Simulation summary

1. gallium mononitride, F–Mn defect pair (F$_\text{N}$–Mn$_\text{Ga}$), charge +1, spin 5/2, about Cs symmetry, nucleus: Ga with 4 N at 1.91 to 1.97 Å, 3.2 Å from the atom with the most spin, mean of 2 alike: HSE06 nuclear quadrupole coupling constant (NQCC) of gallium-69 9.25 MHz, EFG asymmetry parameter η 0.77, spin-up minus spin-down electron count in the atom's Voronoi cell 0.008 electrons, s-projected spin magnetization within the atom's PAW sphere 0.003 electrons, p-orbital spin population in the atom's PAW sphere 0.003 electrons, N$_{d}$↑ − N$_{d}$↓ in the atom's PAW sphere 0.002 electrons